Computed values

Pnma MoGe2(101) on C2/c Ta2O5(110); r2SCAN+rVV10 with HSE06 band edges (remark: this method failed a lab check: a barrier's change between two metals on one substrate); electron barrier 1.33 eV; hole barrier 3.35 eV
Ta2GaC(0001)/MgO(100) interface; r2SCAN+rVV10 with HSE06 band edges (remark: this method failed a lab check: a barrier's change between two metals on one substrate); electron barrier 3.04 eV; hole barrier 3.66 eV
NdGa2(10-12)/Cu2CdSiTe4(001) interface; r2SCAN+rVV10 with HSE06 band edges (remark: this method failed a lab check: a barrier's change between two metals on one substrate; 4f levels left out); electron barrier 0.758 eV; hole barrier 0.381 eV
YbIn(110)/hexagonal BN(0001) interface; r2SCAN+rVV10 with HSE06 band edges (remark: this method failed a lab check: a barrier's change between two metals on one substrate); electron barrier 1.66 eV; hole barrier 3.85 eV
Pnma PdSi(101) on R-3m KErS2(0001); r2SCAN+rVV10 with HSE06 band edges (remark: this method failed a lab check: a barrier's change between two metals on one substrate; 4f levels left out); electron barrier 2.94 eV; hole barrier 0.261 eV
NdCd(100)/ZnO(11-20) interface; r2SCAN+rVV10 with HSE06 band edges (remark: this method failed a lab check: a barrier's change between two metals on one substrate; 4f levels left out); electron barrier 0.0489 eV; hole barrier 2.47 eV
Ti3Al(0001)/Si(111) interface; r2SCAN+rVV10 with HSE06 band edges (remark: this method failed a lab check: a barrier's change between two metals on one substrate); electron barrier 0.431 eV; hole barrier 0.685 eV
AgMg(110) deposited on LaOBr(001); r2SCAN+rVV10 with HSE06 band edges; electron barrier 1.23 eV
Nb2AlC(0001)/CaGeN2(101) interface; r2SCAN+rVV10 with HSE06 band edges (remark: this method failed a lab check: a barrier's change between two metals on one substrate); electron barrier 1.65 eV; hole barrier 2.36 eV
W(110) on Ga2O3(100) (β-gallia structure); r2SCAN+rVV10 with HSE06 band edges; electron barrier 0.718 eV; vs experiment: W on Ga2O3 (β): Schottky barrier for electrons = 1.05 eV (unintentionally doped, e-beam evaporated contact, ideality factor 2.68, I-V)
Ni(111)/LiNbO2(0001) interface; r2SCAN+rVV10 with HSE06 band edges (remark: this method failed a lab check: a barrier's change between two metals on one substrate); electron barrier 2.20 eV; hole barrier 0.154 eV
NdS(100)/BaZnOS(110) interface, lattice match 2; r2SCAN+rVV10 with HSE06 band edges (remark: this method failed a lab check: a barrier's change between two metals on one substrate; 4f levels left out); electron barrier 0.861 eV; hole barrier 2.52 eV
Na(100)/MgO(100) interface; r2SCAN+rVV10 with HSE06 band edges (remark: this method failed a lab check: a barrier's change between two metals on one substrate); electron barrier 2.22 eV; hole barrier 4.47 eV
1L-SnS2/Sb(0001) interface; r2SCAN+rVV10 with HSE06 band edges (remark: this method failed a lab check: a barrier's change between two contacts, against spectra); electron barrier 0.212 eV; hole barrier 2.25 eV
MoB2(10-11)/Zn3Mo2O9(001) interface; r2SCAN+rVV10 with HSE06 band edges (remark: this method failed a lab check: a barrier's change between two metals on one substrate); electron barrier 1.29 eV; hole barrier 3.12 eV
NbGe2(10-10)/AgScSe2(10-10) interface; r2SCAN+rVV10 with HSE06 band edges (remark: this method failed a lab check: a barrier's change between two metals on one substrate); electron barrier 0.545 eV; hole barrier 0.806 eV
Ti2O3(01-12)/ZnSe(110) interface; r2SCAN+rVV10 with HSE06 band edges (remark: this method failed a lab check: a barrier's change between two metals on one substrate); electron barrier 0.0300 eV; hole barrier 2.31 eV
PtSb(10-11)/MgSe2(100) interface; r2SCAN+rVV10 with HSE06 band edges (remark: this method failed a lab check: a barrier's change between two metals on one substrate); electron barrier 1.63 eV; hole barrier 1.04 eV
FePt(101)/hexagonal MoS2(0001) interface; r2SCAN+rVV10 with HSE06 band edges (remark: this method failed a lab check: a barrier's change between two metals on one substrate); electron barrier 0.540 eV; hole barrier 0.906 eV
NiSi(011)/Ba3P14(10-1) interface, lattice match 3; r2SCAN+rVV10 with HSE06 band edges (remark: this method failed a lab check: a barrier's change between two metals on one substrate); electron barrier 0.939 eV; hole barrier 1.50 eV
NbGa3(112)/WO3(001) interface, lattice match 2; r2SCAN+rVV10 with HSE06 band edges (remark: this method failed a lab check: a barrier's change between two metals on one substrate); electron barrier -0.399 eV; hole barrier 2.06 eV
NbSe2(0001)/tetragonal GeO2(100) interface; r2SCAN+rVV10 with HSE06 band edges (remark: this method failed a lab check: a barrier's change between two metals on one substrate); electron barrier 0.118 eV; hole barrier 3.63 eV
Fm-3m Rh(100) on I41/a SrMoO4(001); r2SCAN+rVV10 with HSE06 band edges (remark: this method failed a lab check: a barrier's change between two metals on one substrate); electron barrier 1.27 eV; hole barrier 3.91 eV
Cd(0001) on YF3(111) (β-YF3 structure); r2SCAN+rVV10 with HSE06 band edges; electron barrier 3.88 eV
P63/mmc RhTe(10-10) on I-42d AgAlTe2(101); r2SCAN+rVV10 with HSE06 band edges (remark: this method failed a lab check: a barrier's change between two metals on one substrate); electron barrier 1.14 eV; hole barrier 0.823 eV
Sb(0001) on NaTaO3(120) (orthorhombic perovskite structure); r2SCAN+rVV10 with HSE06 band edges; electron barrier 0.219 eV
Pd2Si(10-10)/SiC(110) [F-43m] interface; r2SCAN+rVV10 with HSE06 band edges (remark: this method failed a lab check: a barrier's change between two metals on one substrate); electron barrier 0.589 eV; hole barrier 1.63 eV
NbP(101)/BaPbO3(001) interface; r2SCAN+rVV10 with HSE06 band edges (remark: this method failed a lab check: a barrier's change between two metals on one substrate); electron barrier -1.33 eV; hole barrier 1.85 eV
CoAl(110)/Te2SO7(110) interface, lattice match 2; r2SCAN+rVV10 with HSE06 band edges (remark: this method failed a lab check: a barrier's change between two metals on one substrate); electron barrier 2.23 eV; hole barrier 2.60 eV
Pd(111) deposited on MgWO4(010); r2SCAN+rVV10 with HSE06 band edges; electron barrier 1.35 eV
Cu2GeTe3(010)/InSe(0001) [P-6m2] interface, lattice match 2; r2SCAN+rVV10 with HSE06 band edges (remark: this method failed a lab check: a barrier's change between two metals on one substrate); electron barrier 0.270 eV; hole barrier 0.831 eV
ZrB2(10-11)/trigonal La2O3(01-11) interface; r2SCAN+rVV10 with HSE06 band edges (remark: this method failed a lab check: a barrier's change between two metals on one substrate); electron barrier 1.69 eV; hole barrier 3.59 eV